Calculated properties

compound & space group & system & functional & remark & calculated smallest direct gap [eV] & measured \\
\hline
K2SrSnS4 & I-42m & -4.5% biaxial strain in the (001) plane, other dimensions held & HSE & - & 3.542 & - \\
Na2S & P42/mnm & - & HSE & - & 2.824 & - \\
SnGeSi2O8 & P2/m & - & HSE & - & 4.533 & - \\
triclinic strontium hafnium selenide & P$\bar{1}$, triclinic & - & DD-r2SCANH & - & 1.393 & - \\
rhombohedral InAl$_3$BAs$_5$ & R3m, rhombohedral & - & HSE12 & - & 0.493 & - \\
tetragonal lead hafnium titanium oxide Pb$_3$HfTi$_2$O$_9$ & P4mm, tetragonal & - & HSE & - & 3.947 & - \\
tetragonal SnGe$_2$Si$_5$ & P$\bar{4}$2m, tetragonal & +2% uniaxial strain along [001], other dimensions held & r2SCAN0 & - & 1.468 & - \\
rhombohedral cadmium mercury zinc sulfide Cd$_3$HgZn$_3$S$_7$ & R3m, rhombohedral & - & DD-RSH-CAM+SOC & - & 2.084 & - \\
tetragonal Li$_2$PbGeS$_4$ & I$\bar{4}$2m, tetragonal & +2.4% uniaxial strain along [001], other dimensions held & HLE16 & - & 3.024 & - \\
rhombohedral indium aluminum arsenide In$_4$AlAs$_5$ & R3m, rhombohedral & on the lattice of In4AlP5 & HSE & - & 1.304 & - \\
zinc-blende SiGe & - & +1.5% biaxial strain in the (111) plane, other dimensions held & DFT-LDA & - & 1.275 & - \\
rhombohedral magnesium mercury oxide MgHgO$_2$ & R$\bar{3}$m, rhombohedral & at 4 GPa & HSE & - & 3.633 & - \\
rhombohedral barium hexafluorogermanate & R$\bar{3}$m, rhombohedral & on the lattice of BaSiF6 & r2SCANh & - & 8.335 & - \\
trigonal calcium cadmium antimonide CaCd$_2$Sb$_2$ & P$\bar{3}$m1, trigonal & at 8 GPa & WC & - & 0.521 & - \\
tetragonal zinc tin phosphide & P$\bar{4}$m2, tetragonal & at 8 GPa & HSE & - & 1.767 & ZnSnP2 (chalcopyrite, I-42d) at ambient pressure: band gap 1.66 eV (at Γ) \\
rhombohedral Ga$_4$PAsSb$_2$ & R3m, rhombohedral & at 4.5 GPa & HSE & doubtful & 0.269 & - \\